Computed values

CH2CHCHC_ads on molybdenum (110) | RPBE//rev-vdW-DF2 (remark: the same calculation in rev-vdW-DF2 missed its lab check) | ΔE_form (ref. CH4(g) and H2(g)): 4.02 eV
NH2 adsorbed on Co/Si-terminated CoSi2(110) | optB88-vdW//rev-vdW-DF2 (remark: the same calculation in rev-vdW-DF2 missed its lab check) | ΔE_form (ref. NH3(g) and H2(g)): -1.06 eV
CH3CH2CH2C_ads on tungsten (110) | optB88-vdW//rev-vdW-DF2 (remark: the same calculation in rev-vdW-DF2 missed its lab check) | ΔE_form (ref. CH4(g) and H2(g)): 1.52 eV
fluorine interstitial defect in amorphous In-Ga-Zn oxide of metal composition In:Ga:Zn = 2:1:2, fluoride when the charge is -1, F bridging Zn, In and In at 2.18, 2.30 and 2.45 Å respectively, Fermi level at the CB minimum, chemical potential set by ½F2 | DD-PBE0 (remark: a learned potential made the glass; not checked against measurements; one site in one model) | energy required to form the defect in charge state -1: -3.34 eV
NCCN_ads on iridium (211) | RPBE//rev-vdW-DF2 (remark: the same calculation in rev-vdW-DF2 missed its lab check) | reaction energy to form it from the gases NH3, CH4 and H2: 5.64 eV
Ni(CH2CHCH2)_ads on nickel (111) | r2SCAN+rVV10//rev-vdW-DF2 (remark: the same calculation in rev-vdW-DF2 missed its lab check) | formation energy referenced to solid Ni and gas-phase CH4 and H2: 3.46 eV
OSiO adsorbed on IrAl(110) exposing both Al and Ir atoms | optB88-vdW//rev-vdW-DF2 (remark: the same calculation in rev-vdW-DF2 missed its lab check) | reaction energy to form it from the gases H2O, SiH4 and H2: -2.94 eV
CH3NHC_ads on ruthenium (10-11) | rev-vdW-DF2 (remark: this method missed its lab check) | reaction energy to form it from the gases CH4, NH3 and H2: 0.94 eV
O vacancy in amorphous In–Ga–Zn–O with a cation ratio In:Ga:Zn of 1:1:2, average over 5 sites with 2 In + 2 Zn around the O site, EF at the CBM, relative to ½O2 | HSE06 hybrid DFT (remark: a learned potential made the glass; not checked against measurements) | energy required to form the defect in charge state +2: 3.60 eV
an O vacancy near the interface of amorphous Al2O3 on amorphous SiO2, 5.2 Å into the amorphous Al2O3 from interface 1, at a site bonded to 4 Al, Fermi level at the VBM of amorphous Al2O3, against O2 molecules | r2SCAN meta-GGA (remark: one site in one model; a nearby site is lower; a lower state of another sort isn't counted; includes a wider rearrangement of the stack; a lower structure may be missing; not checked against measurements) | formation energy of the +2 charge state: 0.16 eV
single N-for-O substitution in a low-density model of amorphous InGaZnO4 at 4.75 g/cm³, at an O site with original bond lengths of 1.83 and 1.85 Å (Ga–O) and 1.90 Å (Zn–O), EF at the CBM, relative to ½N2 and ½O2 | HSE06 (relaxed in HSE06) (remark: a learned potential made the glass; not checked against measurements, and a related check on crystals missed; one site in one model; includes a lasting rearrangement of the glass) | energy required to form the defect in charge state +1: 6.17 eV
chlorine substituting for oxygen in amorphous indium zinc oxide with In:Zn = 1:2, site average, EF at the conduction-band edge, referenced to ½Cl2 and ½O2 | HSE06 hybrid DFT (remark: a learned potential made the glass; not checked against measurements; some of its traps are shallow in r2SCAN, and may ionise in a larger cell) | energy required to form the defect in charge state -1: 2.87 eV